Calculated properties

HSE06 on r2SCAN geometries gives an In atom (bonded to 5 O at 2.04 to 2.24 Å) (the higher in coupling of 2 such) in amorphous phase of InGaZnO₄ (270 K/ps quench) (defect-free quenched configuration #3) (remark: such values missed their lab check, which had only other elements; a learned potential made the glass) a ¹¹⁵In quadrupolar coupling constant C_Q of 377 MHz. PBEsol gives a 3-atom Ru cluster on bare C54-TiSi2(001) (lowest form found, including any reaction with the surface) (remark: the same calculation in r2SCAN+rVV10 missed its lab check; may include a change of the surface itself; it reacts with the surface, and a lower structure may well be missing; the thin slab distorts; the surface is metastable, as it has a lower form) a cluster binding energy per atom vs. separated adatoms on the surface (positive = bound) of -0.45 eV, an energy per atom above the bulk-metal reference of -0.02 eV and a binding energy per atom relative to free atoms (positive = bound) of 7.79 eV.